DFT results

| compound | system | functional | result |
|---|---|---|---|
| stepped Si(001)-(2×1) with rebonded SB steps, H-terminated except at the reaction site | reaction Si2H6(g) → SiH3* + SiH3* (dissociative adsorption) at two neighbouring rebonded atoms at a step's foot (bare Ge and bare Ge), 4.73 nm² surface cell | r²SCAN+rVV10 | r(Si-Ge) of the shorter of the two newly formed bonds in the final state 2.38 angstrom; length of the longer of the two newly formed Si–Ge bonds in the product 2.39 angstrom |
| otherwise H-passivated Ge(001)-2×1 surface | reaction SiCl2(g) → SiCl2* (addition to dangling bonds; the Si atom bridges the two sites) at the two atoms of one dimer (bare Ge and bare Ge), 2.56 nm² surface cell | r²SCAN+rVV10 | r(Si-Ge) of the shorter of the two newly formed bonds in the final state 2.35 angstrom; length of the longer of the two newly formed Si–Ge bonds in the product 2.35 angstrom |
| otherwise H-covered Ge(001)-2×1 | reaction Si2H6(g) → SiH3* + SiH3* (dissociative adsorption; SiH3 goes to the Ge atom and SiH3 to the Sn atom) at the two atoms of one dimer (bare Ge and bare Sn), 2.56 nm² cell | r²SCAN+rVV10 | interatomic distance of the newly created Si-Ge bond in the reaction product 2.37 angstrom; interatomic distance of the newly created Si-Sn bond in the reaction product 2.58 angstrom |